Simulation summary

1. bismuth palladium fluoride BiPd2F11 in I4/mcm: r²SCAN energy of formation -1.71 eV per atom
2. Zr5TaC6 in C2/m: r²SCAN energy of formation -0.98 eV per atom
3. Sr6Bi2AsS in P21/c: r²SCAN+rVV10 energy of formation -1.35 eV per atom
4. Au7In2Bi in Cmmm: r²SCAN energy of formation -0.04 eV per atom
5. thallium tantalum oxide TlTaO4 in P2/c: r²SCAN energy of formation -2.16 eV per atom
6. CsErP4O12 in P21/c: r²SCAN energy of formation -2.68 eV per atom
7. strontium calcium fluoride SrCaF4 in P4/mmm: r²SCAN energy of formation -4.23 eV per atom
8. intermetallic Y4Co3 in P-3: r²SCAN energy of formation -0.01 eV per atom